First-principles data

* SiCl2I* → SiClI* + Cl* step on the Si-terminated PtSi(011) slab (axes b < a < c): rev-vdW-DF2 Cl-Si separation at the saddle point for the dissociating bond 2.63 Å, abs(ν_imag) at the TS, rigid slab 61 1/cm, q_Bader(ads) at the TS -0.28 e, ZPE difference between transition state and initial state -0.02 eV
* the reaction cyclo[CH(SiCl)CHCHCHCH]* → cyclo[CH(Si)CHCHCHCH]* + Cl* on Si-terminated tetragonal MoSi2(112): rev-vdW-DF2 (remark: the surface itself rearranges) Cl-Si separation at the saddle point for the dissociating bond 2.84 Å, abs(ν_imag) at the TS, rigid slab 87 1/cm, q_Bader(ads) at the TS -1.48 e, ZPE difference between transition state and initial state -0.02 eV